DFT results

Ga2AlPAs2 (Pm) (-2% biaxial strain in the (001) plane) was studied in GGA-PBEsol, where its theoretical smallest direct gap equals 1.053 eV.
SiC (silicon carbide) (#187) was studied in r²SCAN, where its density of states within about 0.2 eV of the Fermi level equals 0.259 states/eV per atom, its mean Fermi velocity equals 11.47 10⁵ m/s and its energy relative to the Cm structure equals 1174 meV/atom.
Within EAM (force field), CuNi$_{3}$ (#221) (pressurized to 6 GPa) is found to have a lowest optical phonon at the zone centre (negative if imaginary) of 215.0 cm⁻¹.
ordered Mg$_{0.4}$Zn$_{0.6}$O (#8) ((001)-plane biaxial strain: -0.5%) was studied in SevenNet-0 (machine-learned potential), where its energy relative to the unstrained cell equals 0.267 meV/atom and its mean in-plane stress, positive in tension equals -0.696 GPa.
Within WC, MgHgTe2 (P3m1) is found to have a theoretical band gap of 0.5 eV.
Rb$_{5}$PH$_{2}$ (#123) was studied in PET-OMat-S+D3(BJ) (machine-learned potential), where its lowest optical phonon at the zone centre (negative if imaginary) equals 28.82 cm⁻¹.
Within GGA-PBE, Sr$_{3}$HfTi$_{2}$O$_{9}$ (#123) (remark: without LO-TO splitting) is found to have a highest zone-center phonon frequency of 759 cm⁻¹.
Within GGA-PBE, 2H-copper gallium oxide (#194) (+3% biaxial strain in (0001), no Poisson relaxation) is found to have a mean distance to the nearest neighbour of 1.930 Å, a shortest distance from O to its first shell of neighbours of 1.887 Å and a longest distance from O to its first shell of neighbours of 2.059 Å.
TiMoN$_{2}$ (#187) was studied in PET-MAD-S 1.6 (machine-learned potential), where its lowest optical phonon at the zone centre (negative if imaginary) equals 125.5 cm⁻¹.
Within LDA, V$_{2}$O$_{5}$ (vanadium(V) oxide) (#25) is found to have a density of states within about 0.4 eV of the Fermi level of 0.166 states/eV per atom.
WSeTe (#186) (uniaxial [11$\bar{2}$0] strain of +1%) was studied in PBE+D3(BJ), where its mean transverse strain equals -0.166 %.
ordered Ge$_{0.5}$Si$_{0.5}$O$_{2}$ (#65) (uniaxial [100] strain of +2.4%) was studied in r²SCAN, where its energy relative to the unstrained cell equals 7.420 meV/atom and its uniaxial stress, positive in tension equals 11.25 GPa.
Within GGA-PBEsol, ZrSn$_{3}$O$_{8}$ (#3) (remark: doubtful) is found to have a hole mass (harmonic mean over directions) of 2.522 m_e.
ordered Ta$_{0.5}$Nb$_{0.5}$As (#25) was studied in GGA-PBEsol, where its volume equals 17 Å³ per atom.
Ru$_{3}$Co$_{2}$Ni (#65) was studied in PET-OMat-S (machine-learned potential), where its bulk modulus equals 234 GPa.
MgGeN$_{2}$ (magnesium germanium nitride) (#160) was studied in GGA-PBE, where its lowest optical phonon at the zone centre (negative if imaginary) equals 153.0 cm⁻¹.
Within LDA, ordered Ge$_{0.5}$Si$_{0.5}$C (#115) is found to have a hole mass (harmonic mean over directions) of 0.421 m_e.
Within Stillinger-Weber (force field), wurtzite CdSe (P63mc) (+0.5% uniaxial strain along [0001]) (remark: without LO-TO splitting) is found to have a highest zone-center phonon frequency of 259 cm⁻¹.
Within GGA-PBE, a freestanding sheet of Ge$_{2}$PBr (-2.4% uniaxial strain along the shortest lattice vector) is found to have an electron affinity of 4.4 eV.
Within PET-OMat-S (machine-learned potential), FeCo2Au4 (R-3m) is found to have a formation energy of 0.2 eV per atom.
Hf$_{3}$Nb$_{5}$N$_{8}$ (#25) was studied in PET-OMat-S (machine-learned potential), where its lowest optical phonon at the zone centre (negative if imaginary) equals 95.08 cm⁻¹.
Ca$_{2}$SnTiO$_{6}$ (#25) was studied in r²SCAN, where its lowest optical phonon at the zone centre (negative if imaginary) equals 67.81 cm⁻¹.
Within PET-MAD-S 1.6+D3(BJ) (machine-learned potential), ordered InSe$_{0.75}$S$_{0.25}$ (#156) (ordered P3m1 structure with 0% unlike-atom pairs) is found to have a shear modulus (Hill average) of 16.01 GPa, a Young's modulus (Hill average) of 40.85 GPa, an elastic constant C11 of 72.08 GPa, an elastic constant C12 of 26.02 GPa, an elastic constant C13 of 13.45 GPa and an elastic constant C33 of 39.95 GPa.
Within SevenNet-l3i5 (machine-learned potential), Cs$_{2}$AuO$_{4}$ (#139) is found to have a volume of 20 Å³ per atom.